Calculations on monoclinic Ca2BiScO6 [P21/c] (for T = 300 K) with r²SCAN yield a cubic anharmonic force as a percentage of the harmonic force at classical thermal displacements of 16, a percentage contribution of four-phonon processes to the scattering of heat-carrying phonons of 13 and a coherence contribution to lattice thermal conductivity in percent of 13.
Calculations on triclinic CuAuF5 [P-1] (for T = 300 K) with r²SCAN yield a cubic anharmonic force as a percentage of the harmonic force at classical thermal displacements of 21, a percentage contribution of four-phonon processes to the scattering of heat-carrying phonons of 17 and a coherence contribution to lattice thermal conductivity in percent of 22.
Calculations on tetragonal ordered Sr0.75Ca0.25S [P4/mmm] (for T = 600 K) with r2SCAN+rVV10 yield a cubic anharmonic force as a percentage of the harmonic force at classical thermal displacements of 24, a percentage contribution of four-phonon processes to the scattering of heat-carrying phonons of 13 and a coherence contribution to lattice thermal conductivity in percent of 4.
Calculations on double perovskite Ba2InNbO6 (for T = 300 K) with r²SCAN yield a cubic anharmonic force as a percentage of the harmonic force at classical thermal displacements of 15, a percentage contribution of four-phonon processes to the scattering of heat-carrying phonons of 14 and a coherence contribution to lattice thermal conductivity in percent of 7.